Q: What does LAK give for extra O atom at an interstitial site in an Pt(111)/a-ZrO2/Pt(111) sandwich (in the electrode, 3.7 Å from interface 1, 9.9×10¹³ cm⁻²) (remark: one site in one model; run without spin)?
A: The QTAIM atomic charge of O is -0.87 e.

Task: estimate the r²SCAN+rVV10 result for a neutral O atom on N's site in clean GaN(10-10) (1.32 nm² cell) (remark: the dopant has lost some of that site's bonds; the reference has a trapped carrier, so it depends on that one's depth).
Answer: Bader charge of the O atom (in the third atomic layer) -1.35 e

Task: estimate the LAK result for interstitial O in a stack of monoclinic HfO2(010) between TiN(001) electrodes (2.3 Å inside the electrode from interface 1, 9.4×10¹³ per cm²) (remark: one site in one model; the defect moves or rebonds away from this site).
Answer: QTAIM atomic charge of O -1.42 e

Task: estimate the HSE06 result for O on N's site in a stack of monoclinic ZrO2(010) between TiN(001) electrodes with 5.5 more O per nm² (in the electrode's outer plane at interface 1, at a site bonded to 5 Ti, 9.2×10¹³ per cm²) (remark: one site in one model).
Answer: QTAIM atomic charge of O -1.39 e

Task: estimate the r2SCAN result for a substitutional O impurity at the P site in zinc blende GaP.
Answer: net atomic charge of O from Bader analysis, defect charge state +1 -1.27 e, net atomic charge of O from Bader analysis, defect charge state 0 -1.28 e and net atomic charge of O from Bader analysis, defect charge state -1 -1.29 e

Task: estimate the r2SCAN result for interstitial O in B4C (Cm).
Answer: net atomic charge of O from Bader analysis, defect charge state 0 -1.69 e

Q: What does r2SCAN give for the O interstitial in rutile MgF2?
A: The net atomic charge of O from Bader analysis, defect charge state +2 is 0.28 e, the net atomic charge of O from Bader analysis, defect charge state +1 is -0.01 e, the net atomic charge of O from Bader analysis, defect charge state 0 is -0.63 e and the net atomic charge of O from Bader analysis, defect charge state -1 is -1.00 e.

Task: estimate the HSE06 result for substitutional O_N in a TiN(111)/o-Hf0.5Zr0.5O2/TiN(111) stack (3.5 Å into the electrode, measured from interface 1, bonded to 6×Ti, 6.3×10¹³/cm²) (remark: one site in one model; run without spin).
Answer: QTAIM atomic charge of O -1.49 e

Q: What does PBEsol give for O in place of N in the a-Al2O3 stack between TiN(001) electrodes, with an added 5.2 O/nm² (4.3 Å into the electrode, measured from interface 1, bonded to 6×Ti, 8.6×10¹³/cm²) (remark: one site in one model)?
A: The QTAIM atomic charge of O is -1.41 e.

Q: What does HSE06 give for extra O atom at an interstitial site in an W(110)/a-Al2O3/W(110) sandwich (in the electrode, 3.5 Å from interface 1, 8.8×10¹³ cm⁻²) (remark: one site in one model; unstable Bader basins)?
A: The QTAIM atomic charge of O is -1.37 e.

Task: estimate the r2SCAN result for a substitutional O impurity at the Si site in C40 MoSi2 (remark: this charge state isn't settled; may be far off, from a poor partition).
Answer: net atomic charge of O from Bader analysis, defect charge state -2 -1.51 e and net atomic charge of O from Bader analysis, defect charge state -4 -1.62 e